Calculated properties

Y3Ag3Al8 [Immm] by DFT-r2SCAN → 4d orbital population per Y atom (occupied states) 2.3, DOS-weighted average of E − EF over occupied Y 4d states -2.39 eV, 4d orbital population per Ag atom (occupied states) 9.7, DOS-weighted average of E − EF over occupied Ag 4d states -5.89 eV, 3p orbital population per Al atom (occupied states) 2.3, DOS-weighted average of E − EF over occupied Al 3p states -3.40 eV
WRu2Ir [Ama2] by DFT-r2SCAN → 5d orbital population per W atom (occupied states) 4.8, DOS-weighted average of E − EF over occupied W 5d states -3.15 eV, 4d orbital population per Ru atom (occupied states) 7.2, DOS-weighted average of E − EF over occupied Ru 4d states -2.93 eV, 5d orbital population per Ir atom (occupied states) 7.8, DOS-weighted average of E − EF over occupied Ir 5d states -3.75 eV
CrFeNi2 [I-4m2] by DFT-r2SCAN → 3d orbital population per Cr atom (occupied states) 5.1, DOS-weighted average of E − EF over occupied Cr 3d states -2.49 eV, 3d orbital population per Fe atom (occupied states) 6.6, DOS-weighted average of E − EF over occupied Fe 3d states -3.45 eV, 3d orbital population per Ni atom (occupied states) 8.8, DOS-weighted average of E − EF over occupied Ni 3d states -2.14 eV
NdTb3S6 [P21/m] by DFT-r2SCAN → 5d orbital population per Nd atom (occupied states) 1.8, 5d orbital population per Tb atom (occupied states) 1.8, 3p orbital population per S atom (occupied states) 4.7, sulfur 3p band centre (filled states only, valence band top at zero) -2.13 eV
MgScZrS4 [Imma] by DFT-r2SCAN → 3d orbital population per Sc atom (occupied states) 1.6, 4d orbital population per Zr atom (occupied states) 2.7, 3p orbital population per S atom (occupied states) 4.9, DOS-weighted average of E − EF over occupied S 3p states -4.45 eV
C8H8O4F2 [P-1] by r2SCAN+rVV10 → 2p orbital population per F atom (occupied states) 5.2, fluorine 2p band centre (filled states only, valence band top at zero) -6.04 eV
Co2NiPd8 [C2/m] by DFT-r2SCAN → 3d orbital population per Co atom (occupied states) 7.5, DOS-weighted average of E − EF over occupied Co 3d states -2.81 eV, 3d orbital population per Ni atom (occupied states) 8.7, DOS-weighted average of E − EF over occupied Ni 3d states -1.87 eV, 4d orbital population per Pd atom (occupied states) 9.3, DOS-weighted average of E − EF over occupied Pd 4d states -2.86 eV
La2ZnAl [P4/mmm] by DFT-r2SCAN → 5d orbital population per La atom (occupied states) 2.5, DOS-weighted average of E − EF over occupied La 5d states -1.70 eV, 4f orbital population per La atom (occupied states) 0.2, DOS-weighted average of E − EF over occupied La 4f states -0.91 eV, 3d orbital population per Zn atom (occupied states) 9.9, DOS-weighted average of E − EF over occupied Zn 3d states -7.22 eV
YIn(BO3)2 [R-3] by DFT-r2SCAN → 4d orbital population per Y atom (occupied states) 1.0, yttrium 4d band centre (filled states only, valence band top at zero) -3.10 eV, 5s orbital population per In atom (occupied states) 0.5, indium 5s band centre (filled states only, valence band top at zero) -5.46 eV, 5p orbital population per In atom (occupied states) 0.7, indium 5p band centre (filled states only, valence band top at zero) -3.90 eV
Ba2ScNpO6 [Fm-3m] by r2SCAN+U → 5p orbital population per Ba atom (occupied states) 5.9, barium 5p band centre (filled states only, valence band top at zero) -12.32 eV, 3d orbital population per Sc atom (occupied states) 1.2, scandium 3d band centre (filled states only, valence band top at zero) -3.72 eV, 6d orbital population per Np atom (occupied states) 1.6, neptunium 6d band centre (filled states only, valence band top at zero) -4.09 eV
YRhGa3 [Pm-3m] by DFT-r2SCAN → 4p orbital population per Ga atom (occupied states) 2.0, DOS-weighted average of E − EF over occupied Ga 4p states -3.43 eV
BaLaAl2Ge [Cmcm] by DFT-r2SCAN → 5p orbital population per Ba atom (occupied states) 5.9, DOS-weighted average of E − EF over occupied Ba 5p states -14.04 eV, 5d orbital population per La atom (occupied states) 2.2, DOS-weighted average of E − EF over occupied La 5d states -1.52 eV, 4f orbital population per La atom (occupied states) 0.1, DOS-weighted average of E − EF over occupied La 4f states -1.36 eV
Sr3Pt2O6 [C2/c] by DFT-r2SCAN → 5d orbital population per Pt atom (occupied states) 8.0, platinum 5d band centre (filled states only, valence band top at zero) -3.19 eV, 2p orbital population per O atom (occupied states) 5.1, oxygen 2p band centre (filled states only, valence band top at zero) -3.38 eV
Pd2AsO6 [P42/mnm] by DFT-r2SCAN → 4d orbital population per Pd atom (occupied states) 8.0, DOS-weighted average of E − EF over occupied Pd 4d states -4.30 eV, 4s orbital population per As atom (occupied states) 0.8, DOS-weighted average of E − EF over occupied As 4s states -10.74 eV, 4p orbital population per As atom (occupied states) 1.2, DOS-weighted average of E − EF over occupied As 4p states -7.10 eV
Rb2PuBr6 [Fm-3m] by r2SCAN+U → 4p orbital population per Rb atom (occupied states) 6.0, rubidium 4p band centre (filled states only, valence band top at zero) -9.61 eV, 6d orbital population per Pu atom (occupied states) 2.4, 5f orbital population per Pu atom (occupied states) 4.9, plutonium 5f band centre (filled states only, valence band top at zero) -1.65 eV, 4p orbital population per Br atom (occupied states) 5.4
Na3Ac2(BO3)3 [Amm2] by DFT-r2SCAN → 2p orbital population per O atom (occupied states) 4.9, oxygen 2p band centre (filled states only, valence band top at zero) -2.17 eV